Computed values

Compound  Case  Method  Remark  C_Q (e²qQ/h) of ¹⁷O [MHz]
low-density a-InGaZnO₄ (ρ = 4.75 g/cm³)  O atom (bonded to 1 Ga and 2 Zn at 1.86 to 1.96 Å), quenched sample no. 2, free of defects  HSE06 on r2SCAN geometries  such values missed their lab check; a learned potential made the glass  4.60